crystal & space group & system & theory & remark & result & lab value \\
\hline
MnSe & R-3m & -0.75% biaxial strain in the (0001) plane & AM05+U & - & computed energy band gap 1.41 eV & unstrained MnSe (NaCl type, Fm-3m): band gap = 2.5 eV \\
Sn2GeSe6 & - & sheet, +1.5% biaxial strain in its plane & HSE06@PBE & - & computed minimum direct band gap 1.474 eV & - \\
S$_2$SeZn$_3$ & P3m1, No. 156 & +1.2% biaxial strain in the (11-20) plane & GLLB-SC & - & computed energy band gap 2.35 eV & - \\
HfTi7Si7Ge & Pm & +4.5% biaxial strain in the (001) plane & DFT-PBEsol & - & density of states N(E) averaged over approximately E$_F$ ± 0.4 eV 0.453 states/eV per atom; elastic strain energy 53.96 meV per atom; average in-plane stress (tensile positive) 11.82 GPa & - \\
Cu$_3$Ni & Cmmm, No. 65 & -2.4% biaxial strain in the (100) plane & DFT-r2SCAN & - & density of states N(E) averaged over approximately E$_F$ ± 0.2 eV 0.469 states/eV per atom; average electron speed at the Fermi level 5.294 10⁵ m/s & - \\
MoNbSi$_8$W$_2$ & Cmmm, No. 65 & +1.5% biaxial strain in the (100) plane & DFT-PBEsol & - & cell volume per atom 13.9 Å³/atom & - \\
Si5C3Ge2 & R3m & - & AM05 & doubtful: it includes the strain energy of another functional's geometry & ΔE$_f$ 0.81 eV atom⁻¹ & - \\
TiSiO$_4$ (titanium orthosilicate) & P2, No. 3 & - & PBEsol+U & doubtful & CBM effective mass 6.83 m_e & - \\
Hf$_2$NbSi$_4$Zr & Pmm2, No. 25 & - & DFT-PBEsol & - & cell volume per atom 16.9 Å³/atom & - \\
GeSi$_3$Ti$_2$W$_2$ & Pmm2, No. 25 & - & DFT-PBEsol & - & unit-cell parameter a 3.042 Å; lattice constant b 8.048 Å; unit cell dimension c 4.784 Å; calculated density 8.796 g/cm^3; average nearest-neighbor distance 2.605 Å & - \\
Na$_2$O$_3$V & Cmc2$_1$, No. 36 & - & DFT-r2SCAN & - & cell volume per atom 13.7 Å³/atom & - \\
Co$_4$LuY & F$\bar{4}$3m, No. 216 & +2% uniaxial strain along [110] & PET-OMat-S (machine-learned potential) & - & cell volume per atom 15.0 Å³/atom & - \\
Ba$_2$GaO$_6$Ta & P4/mmm, No. 123 & - & DFT-PBE & - & ΔE$_f$ -2.69 eV atom⁻¹ & - \\
Hf$_3$N$_8$Si$_3$ & Pm, No. 6 & - & DFT-PBE & - & computed minimum direct band gap 2.210 eV & - \\
Li$_3$PS$_2$Se$_2$ & Fmm2, No. 42 & - & HSE06@PBE & doubtful: the step to a band edge, which was taken from another method's bands, may not hold here & computed minimum direct band gap 2.814 eV & - \\
BaCoSO & Cmcm & no spin & DFT-PBEsol & - & cell volume per atom 17.7 Å³/atom & - \\
AlN$_2$W & P3m1, No. 156 & - & DFT-PBE & - & elastic constant C$_{13}$ 150.3 GPa; elastic constant C$_{33}$ 551.4 GPa; elastic constant C$_{44}$ 74.33 GPa; ħω_p (directional average) 3.357 eV; in-plane Drude plasma frequency 3.140 eV; free-carrier plasma energy in the c direction 3.752 eV & - \\
CdCu$_5$O$_6$V & Cc, No. 9 & - & PBE+U & - & largest local spin magnetic moment μ$_{spin}$ 1.140 μB & - \\
SnWO5 & Pm & - & HSE06@PBE & - & computed minimum direct band gap 2.673 eV & - \\
AlGa$_3$N$_3$Sb & P3m1, No. 156 & +3% biaxial strain in the (0001) plane & DFT (LDA) & - & density of states N(E) averaged over approximately E$_F$ ± 0.2 eV 0.130 states/eV per atom & - \\
AgLiO$_6$Ta$_2$ & Cmmm, No. 65 & at 12 GPa & DFT-PBE & - & computed energy band gap 1.37 eV & - \\
Ge$_2$SiTi$_3$W$_3$ & P$\bar{6}$2m, No. 189 & - & DFT-r2SCAN & - & computed energy band gap 0.00 eV & - \\
AlGa$_3$O$_6$ & Cm, No. 8 & +1% biaxial strain in the (001) plane & DFT-PBE & - & maximum distance from O to its first-shell neighbors 2.113 Å; strain perpendicular to the (001) plane -0.544 % & - \\
AsGa$_4$In$_2$P$_5$ & Cm, No. 8 & -3.6% uniaxial strain along [100] & DFT-PBEsol & - & direction-averaged hole mass m$_h$ (harmonic mean) 0.218 m_e; elastic strain energy 10.54 meV per atom; tension-positive uniaxial stress -4.082 GPa & - \\